DFT results

With WC, we obtain for ordered Sr<sub>0.5</sub>Ca<sub>0.5</sub>Sn<sub>2</sub> in P2/m a shear modulus (Hill average) of 18.20 GPa, a Young's modulus (Hill average) of 47.22 GPa, a Poisson's ratio (Hill average) of 0.297, a longitudinal speed of sound in a polycrystal of 3.430 km/s, a transverse speed of sound in a polycrystal of 1.842 km/s and an elastic Debye temperature of 194.7 K. With PET-OMat-S (machine-learned potential), we obtain for CsRbCaH<sub>4</sub> in Cmcm a shear modulus (Hill average) of 9.73 GPa, a Young's modulus (Hill average) of 24.47 GPa, a Poisson's ratio (Hill average) of 0.257, a longitudinal speed of sound in a polycrystal of 3.293 km/s, a transverse speed of sound in a polycrystal of 1.883 km/s and an elastic Debye temperature of 220.0 K. Calculations on RhCu<sub>5</sub> in P-3m1 with MACE-MPA-0 (machine-learned potential) yield a shear modulus (Hill average) of 57.09 GPa, a Young's modulus (Hill average) of 151.5 GPa, an elastic constant C11 of 245.7 GPa, an elastic constant C12 of 110.8 GPa, an elastic constant C13 of 86.27 GPa and an elastic constant C33 of 254.0 GPa. Calculations on NaLuCo4O8 in F-43m with CHGNet 0.3.0 (machine-learned potential) yield a shear modulus (Hill average) of 27.32 GPa, a Young's modulus (Hill average) of 76.32 GPa, an elastic constant C11 of 139.8 GPa, an elastic constant C12 of 114.7 GPa, an elastic constant C44 of 45.68 GPa and a Poisson's ratio (Hill average) of 0.397.